crystal, case, functional, remark, energy of segregation from the same kind of site in bulk NiSi to the most stable site (negative if bound) [eV]
(110)-twinned MnP-type NiSi with Ni replaced by P at the twin boundary, 1.47 solute atoms per nm², PBEsol, not checked against measurements, -0.57